## amorphous GeSe2, one triplet O2 molecule, at one cell's lowest site, centred 3.32 Å from the nearest atom of the undisturbed glass, closest contact O to Ge 3.33 Å, at rest
r²SCAN+rVV10 results
remark: a learned potential made the glass; the search can miss sites where the gas takes an electron or reacts
Bader charge q_mol of the molecule: -0.09 e
integrated spin density on the molecule divided by the free-molecule value: 0.98
molecular bond length: 1.229 Å
maximum atomic displacement of the glass: 0.10 Å
glass deformation energy E_def: 0.02 eV

## the aqueous cleavage of the Si-N bond of Si(NH2)2(OH)-NHSiH3 (a cluster model of silicon nitride) by H3PO4, 4 further explicit waters, etchant at 1 mol/L, associative path
ωB97M-V/SMD//B3LYP-D4 results
remark: this method missed its lab check; in ωB97M-V/SMD it lies below a neighboring minimum, so is no barrier from that side
free energy of the H-transfer transition state TS4 relative to the isolated reactants at 25 °C: -39.8 kJ mol⁻¹

## a-In-Ga-O (cation ratio In:Ga = 1:5), O atom (bonded to 1 In and 2 Ga; 3.97 Å from the defect) at an O vacancy holding one H (charge -1; as H on metal; the missing O was bonded to 3 Ga; nearest metals Ga at 2.0 Å, Ga at 2.2 Å, Ga at 2.2 Å, Ga at 3.4 Å and In at 3.5 Å)
HSE06 on r²SCAN geometries results
remark: such values missed their lab check; a learned potential made the glass; it may ionize in a larger cell; metals trap two of the electrons, and in HSE06 such forms are almost never as stable as charge +1
¹⁷O quadrupole coupling C_Q (eQV_zz/h): 5.01 MHz

## hydroxylated h-La2O3(0001) with 10.0 OH nm⁻², Cl atom (in AlClHO; bonded to Al; accepting an H bond from O) of the adsorbed product of the step O-AlMeCl* + H2O → O-AlCl(OH)* + CH4 (earlier: AlMe2Cl monomer binds at O-H and loses Me as CH4), coverage 0.83 per nm²
r²SCAN on r²SCAN+rVV10 geometries results
remark: one of several forms of this termination; the surface is metastable, as it has a lower form; the product may have lower forms
ground-state Bader charge of Cl: -0.85 e

## diamond cubic Si in Fd-3m, Au on Si's site next to interstitial Cr, charge -1, spin 2, about Cs symmetry, nucleus: Au with 4 Si at 2.32 to 2.48 Å and 1 Cr at 2.59 Å, part of the defect, 2.59 Å from the atom with the most spin
DD-PBE0 on HSE06 geometries results
remark: transition-metal guests' couplings missed their lab check; sensitive to the k-mesh; rough, as it's sensitive to the k-mesh
¹⁹⁷Au isotropic hyperfine coupling constant: 10.8 MHz
axial hyperfine constant b of the ¹⁹⁷Au nucleus (where A∥ = a + 2b): -2.13 MHz

## a-In-Ga-O (cation ratio In:Ga = 1:2), O atom (neighbours Ga at 1.88 Å (which has 5 O), Ga at 2.02 Å (6 O), In at 2.17 Å (6 O), In at 2.33 Å (6 O); 2.68 Å from the defect) at an O vacancy (charge +2; the missing O was bonded to 1 In and 2 Ga; nearest metals Ga at 2.1 Å, In at 2.1 Å, Ga at 2.2 Å, Ga at 2.6 Å and Ga at 3.4 Å), 1 eV broadening, energy scale calibrated to ZnO's measured peak
LAK with a full core hole on r²SCAN geometries results
remark: such values missed their lab check; a learned potential made the glass; includes a lasting rearrangement of the glass
X-ray absorption onset E_onset at the O K edge (0.25 Mb criterion): 532.21 eV
centre of gravity of the oxygen K-edge X-ray absorption spectrum over 528–548 eV: 538.76 eV
energy of the 1st of 4 peaks in the oxygen K-edge X-ray absorption spectrum: 534.9 eV
O K-edge absorption peak energy (2nd of 4 peaks): 539.6 eV
energy position of peak 3 of 4 in the O K-edge absorption spectrum: 541.7 eV
O K-edge XAS peak position (4th of 4 peaks): 546.9 eV

## clean β-Ga2O3(010) surface, Si atom (bonded to 2 N and 2 C) of intact adsorbed SiMe2(NMe2)2, coverage 0.73 per nm²
r²SCAN ΔSCF on r²SCAN+rVV10 geometries results
remark: its lab check passed, but had no case like this; the surface is metastable, as it has a lower form; at best metastable, as a reacted form is lower
Si 2p3/2 core-level binding energy (CLBE, from the surface's pre-adsorption vacuum level, aligned to one measured peak): 108.06 eV

## β-Si3N4(10-10) carrying NH2 at 4.5 per nm² and NH at 4.5 per nm², with 0.8 NH2 per nm² converted to F, 1.32 nm² cell
r²SCAN+rVV10 results
broken backbonds per supercell: 0

## Re in P6_3/mmc, Mn solute atom at an Re lattice site near the I2 SF on (0001)
r2SCAN results
magnetic moment of Mn at the site nearest the fault plane: 2.85 Bohr magnetons
μ(Mn) far from the fault: 2.91 Bohr magnetons

## surface reaction COOH_ads → CO2_ads + H_ads on Ru(10-15) with 8.9 × 10¹⁴ cm⁻² of preadsorbed CO, 1.35 nm² cell
RPBE//rev-vdW-DF2 results
remark: the layer rearranges into a higher form than its reference, and a lower one may exist; the search may have missed a lower arrangement of the layer
transition-state energy relative to the adsorbed reactant: 1.61 eV
reverse activation barrier from the separately adsorbed products: 1.42 eV
transition-state destabilization relative to the clean surface, both energies referenced to the gas (positive = less stable): 1.71 eV

## rhodium silicide RhSi in Pnma, interstitial phosphorus (P_i) diffusion, at rest P takes a site of Si and pushes that atom out, in the fastest direction, along [010], under 1 bar each of PH3 and H2, as if the solution stayed dilute and no compound formed
PBEsol + harmonic transition-state theory on rescaled r²SCAN geometries and vibrations results
remark: not checked against measurements; the lowest interstitial has a host atom off its site, which may take a high barrier to reach; in the undisturbed crystal it would dissolve less, bind to vacancies more strongly and perhaps move faster; one saddle of the network is mostly a move of host atoms, with an assumed prefactor; one hop wasn't confirmed by a DFT saddle, so a barrier may be higher; reaching this path from the most stable site may cost more
log₁₀ of the permeability Φ (atoms m⁻¹ s⁻¹) at 100 °C: -23.1
log₁₀ of the permeability Φ (atoms m⁻¹ s⁻¹) at 400 °C: -2.8
log₁₀ of the permeability Φ (atoms m⁻¹ s⁻¹) at 800 °C: 6.7

## 4H-SiC in P63mc, Mg on Si's site next to P on C's site, 4H polytype, charge -1, on the C site with 4 Si at 1.89 Å and the Si site with 4 C at 1.88 to 1.89 Å
r2SCAN results
Bader charge of one C atom 3.7 Å from the defect center: -2.74 e